When BH₆Li₂N in R3̄ is calculated with r2SCAN meta-GGA, the electric field gradient Vzz at B is 0.117 ×10²¹ V/m², the quadrupole asymmetry parameter for boron is 0.13, the magnitude of CQ(B) is 0.115 MHz, the highest zero-field quadrupole resonance frequency of the B nuclei is 0.058 MHz, the electric field gradient Vzz at N is -7.26 ×10²¹ V/m² and the quadrupole asymmetry parameter for nitrogen is 0.85.
When BiCoO₆Te in P3̄1c is calculated with r2SCAN+U, the mean atoms-in-molecules (AIM) charge on Bi is 2.14 e, the mean atoms-in-molecules (AIM) charge on Co is 1.54 e, the mean atoms-in-molecules (AIM) charge on Te is 3.40 e and the mean atoms-in-molecules (AIM) charge on O is -1.18 e.